First-principles data

Zn2VS4 (I-4) by DFT (r2SCAN) => density of states within about 0.4 eV of the Fermi level 0.242 states/eV per atom, spin polarisation near the Fermi level 99.96 %, largest spin moment on one atom 1.099 μB